Simulation summary

H interstitial near where pseudomorphic Al0.25Ga0.75N meets the (0001) face of GaN, 5.0 Å into the Al0.25Ga0.75N from interface 1, the Ga face, (0001), of GaN against Al0.25Ga0.75N, bonded to 1 Ga + 1 N at charge +1, bonded to 1 Al + 2 Ga at charge -1 by HSE06 (remark: one site in one model; this method missed its lab check) → isotropic H-1 hyperfine coupling of the atom with the most spin (charge state 0) 1181.2 MHz
H_i near the a-HfO2/a-In2O3 interface, host a-HfO2, depth from interface 2: 5.4 Å, bonded neighbors: 1 O at q = +1, 2 Hf at q = -1 by HSE06 (remark: one site in one model; this method missed its lab check) → isotropic H-1 hyperfine coupling of the atom with the most spin (charge state 0) 1035.5 MHz